Tb4O4S3 (Amm2), gap: own, wavelength: 589, thickness: 500
functional: r2SCAN with independent particles and r2SCANh's gap
spread of the onset of absorption between polarisations: 0.58 eV
absorption coefficient at 589 nm: 0.00 per μm
limiting solar efficiency of a film 500 nm thick: 0.5 %
electronic permittivity by independent particles: 5.34
Abbe number: 15.4

BiAs3Te6 (R3m), gap: HSE06, wavelength: 193, thickness: 500
functional: r2SCAN with independent particles and HSE06's gap
spread of the onset of absorption between polarisations: 0.01 eV
absorption coefficient at 193 nm: 93.72 per μm
limiting solar efficiency of a film 500 nm thick: 10.2 %
electronic permittivity by independent particles: 61.69

Ru2Cd3O9 (P-1)
functional: r2SCAN with independent particles and HSE06's gap
spread of the onset of absorption between polarisations: 0.02 eV
electronic permittivity by independent particles: 7.39
limiting solar efficiency of a film 30 nm thick: 19.0 %
absorption coefficient at 589 nm: 21.89 per μm

Nb2Cu3O8 (P-1)
functional: r2SCAN+U with independent particles and r2SCAN+U's gap
spread of the onset of absorption between polarisations: 0.28 eV
electronic permittivity by independent particles: 5.52
absorption coefficient at 589 nm: 1.73 per μm
limiting solar efficiency of a film 30 nm thick: 5.1 %

ferroelectric LiTaO3 (R3c), gap: HSE06, wavelength: 589, thickness: 500
functional: r2SCAN with independent particles and HSE06's gap
spread of the onset of absorption between polarisations: 0.12 eV
absorption coefficient at 589 nm: 0.00 per μm
limiting solar efficiency of a film 500 nm thick: 0.0 %
electronic permittivity by independent particles: 4.31
Abbe number: 31.8
expt.: electronic permittivity = 4.53 (single crystal, along c, 300 K, infrared reflectivity fit)

ilmenite-type ZnTiO3 (R-3), gap: own, wavelength: 589, thickness: 500
functional: r2SCAN with independent particles and r2SCANh's gap
spread of the onset of absorption between polarisations: 0.10 eV
absorption coefficient at 589 nm: 0.00 per μm
limiting solar efficiency of a film 500 nm thick: 0.0 %
electronic permittivity by independent particles: 4.97
Abbe number: 22.9

V2TiO4 (P-1)
functional: r2SCAN+U with independent particles and r2SCAN+U's gap
spread of the onset of absorption between polarisations: 1.16 eV
electronic permittivity by independent particles: 9.09
absorption coefficient at 589 nm: 9.80 per μm
limiting solar efficiency of a film 30 nm thick: 9.27 %

InAsS3 (Cmc21), gap: own, wavelength: 1064, thickness: 500
functional: r2SCAN with independent particles and HSEsol's gap
spread of the onset of absorption between polarisations: 0.13 eV
absorption coefficient at 1064 nm: 0.00 per μm
limiting solar efficiency of a film 500 nm thick: 11.6 %
electronic permittivity by independent particles: 9.50

Cu2Li7N3 (R-3m)
functional: r2SCAN+rVV10 with independent particles and HSE06's gap
spread of the onset of absorption between polarisations: 0.39 eV
electronic permittivity by independent particles: 6.42
limiting solar efficiency of a film 500 nm thick: 14.8 %
absorption coefficient at 589 nm: 13.40 per μm

Ge2SeS2 (Cc), gap: HSE06, wavelength: 589, thickness: 500
functional: r2SCAN+rVV10 with independent particles and HSE06's gap
spread of the onset of absorption between polarisations: 0.08 eV
absorption coefficient at 589 nm: 0.00 per μm
limiting solar efficiency of a film 500 nm thick: 10.3 %
electronic permittivity by independent particles: 6.45

double perovskite strontium magnesium tungstate (I4/m), gap: HSE06, wavelength: 532, thickness: 500
functional: r2SCAN with independent particles and HSE06's gap
spread of the onset of absorption between polarisations: 0.01 eV
absorption coefficient at 532 nm: 0.00 per μm
limiting solar efficiency of a film 500 nm thick: 0.0 %
electronic permittivity by independent particles: 4.13
Abbe number: 27.6

LaBN2 (P-1), gap: HSE06, wavelength: 589, thickness: 500
functional: r2SCAN with independent particles and HSE06's gap
spread of the onset of absorption between polarisations: 0.18 eV
absorption coefficient at 589 nm: 0.00 per μm
limiting solar efficiency of a film 500 nm thick: 1.2 %
electronic permittivity by independent particles: 5.77
Abbe number: 17.3

palladium phosphide sulfide (PdPS) (Pbcn), gap: HSE06, wavelength: 1550, thickness: 500
functional: r2SCAN with independent particles and HSE06's gap
spread of the onset of absorption between polarisations: 0.09 eV
absorption coefficient at 1550 nm: 0.00 per μm
limiting solar efficiency of a film 500 nm thick: 20.2 %
electronic permittivity by independent particles: 10.86

Sn4Cu3SrO12 (Im-3)
functional: r2SCAN+U with independent particles and r2SCAN+U's gap
spread of the onset of absorption between polarisations: 0.00 eV
electronic permittivity by independent particles: 4.58
absorption coefficient at 589 nm: 0.00 per μm
limiting solar efficiency of a film 30 nm thick: 1.82 %

pyrochlore In2Mn2O7, gap: G0W0, wavelength: 589, thickness: 30
functional: r2SCAN+rVV10 with independent particles and G0W0's gap
spread of the onset of absorption between polarisations: 0.00 eV
absorption coefficient at 589 nm: 0.00 per μm
limiting solar efficiency of a film 30 nm thick: 0.51 %
electronic permittivity by independent particles: 6.22

monoclinic LuAM, gap: HSE06, wavelength: 589, thickness: 500
functional: r2SCAN with independent particles and HSE06's gap
spread of the onset of absorption between polarisations: 0.10 eV
absorption coefficient at 589 nm: 0.00 per μm
limiting solar efficiency of a film 500 nm thick: 0.0 %
electronic permittivity by independent particles: 3.37
Abbe number: 52.9

InGeTe3 (P-31m)
functional: r2SCAN with independent particles and HSE06's gap
spread of the onset of absorption between polarisations: 0.10 eV
electronic permittivity by independent particles: 12.76
limiting solar efficiency of a film 500 nm thick: 11.0 %
absorption coefficient at 589 nm: 26.27 per μm

V3Zn2O8 (P6_3mc)
functional: r2SCAN+U with independent particles and r2SCAN+U's gap
spread of the onset of absorption between polarisations: 0.05 eV
electronic permittivity by independent particles: 7.36
absorption coefficient at 589 nm: 3.28 per μm
limiting solar efficiency of a film 50 nm thick: 13.3 %

TaTmSr2O6 (Imm2), gap: G0W0, wavelength: 193, thickness: 500
functional: r2SCAN with independent particles and G0W0's gap
spread of the onset of absorption between polarisations: 0.06 eV
absorption coefficient at 193 nm: 8.54 per μm
limiting solar efficiency of a film 500 nm thick: 0.0 %
electronic permittivity by independent particles: 3.62
Abbe number: 46.4

Cu3Mo2O10H2 (P-1)
functional: r2SCAN+U with independent particles and r2SCAN+U's gap
spread of the onset of absorption between polarisations: 0.17 eV
electronic permittivity by independent particles: 4.43
absorption coefficient at 589 nm: 0.00 per μm
limiting solar efficiency of a film 50 nm thick: 3.6 %

ZrV2O7 (Pa-3), gap: HSE06, wavelength: 248, thickness: 500
functional: r2SCAN+U with independent particles and HSE06's gap
spread of the onset of absorption between polarisations: 0.00 eV
absorption coefficient at 248 nm: 65.11 per μm
limiting solar efficiency of a film 500 nm thick: 0.0 %
electronic permittivity by independent particles: 3.79
Abbe number: 17.3

VO (Pmmn)
functional: r2SCAN+U with independent particles and r2SCAN+U's gap
spread of the onset of absorption between polarisations: 0.19 eV
electronic permittivity by independent particles: 5.81
absorption coefficient at 589 nm: 0.00 per μm

chalcopyrite copper aluminum diselenide
functional: r2SCAN with independent particles and HSE06's gap
spread of the onset of absorption between polarisations: 0.16 eV
electronic permittivity by independent particles: 6.27
expt.: electronic permittivity = 6.3 (298 K, from refractive index squared)

AlCa3As3 (Pnma)
functional: r2SCAN+rVV10 with independent particles and HSE06's gap
spread of the onset of absorption between polarisations: 0.26 eV
electronic permittivity by independent particles: 8.52
limiting solar efficiency of a film 500 nm thick: 17.9 %
absorption coefficient at 589 nm: 1.85 per μm